Crystal	Space group	System	Method	Remark	Result
Ca₃PtAl₃Sn₂	-	slab model of the (101̄0) surface, about 12 Å thick (on the ordered crystal's own axes)	HSE	-	electron work function 3.35 eV
AgCu₂	-	slab model of the (112̄0) surface, about 8 Å thick ({211} on the underlying cubic axes), with Rh for the outermost Ag	HSE	-	electron work function 4.57 eV
PbBiAsO₅	P1̄, no. 2	-	HSE	-	conduction-band effective mass 0.64 m_0
ditungsten boride (W₂B)	I4/mcm, no. 140	lead-for-tungsten substitution (PbW), 25% Pb	GGA-PBEsol	-	DOS within ~0.4 eV of EF 0.466 states/eV per atom
Nb₂Ti₃C₅	C2/m, no. 12	-	LDA	-	DOS within ~0.2 eV of EF 0.293 states/eV per atom
Ba₅SrZrO₈	Immm, no. 71	-	rigid-ion Morse (force field)	-	volume 20.5 A^3/atom
Pb₃Hf₂SnO₉	P3m1, no. 156	phosphorus-for-oxygen substitution (PO) (site 2 of 3), 1 in 18	r²SCAN	doubtful	net magnetic moment of the simulation cell (spin only) 0.500 μ_B; highest spin magnetic moment among all atomic sites 0.230 μ_B
MgHgZn₂Se₄	I4̄, no. 82	-	r²SCAN	-	directional harmonic mean hole mass ⟨1/mh*⟩⁻¹ 0.296 m_0; arithmetic mean of the Voigt and Reuss shear moduli 21.51 GPa; isotropic Young's modulus in the Voigt–Reuss–Hill (VRH) scheme 57.32 GPa; elastic stiffness coefficient c11 75.45 GPa; elastic stiffness coefficient c12 48.74 GPa; elastic stiffness coefficient c13 48.16 GPa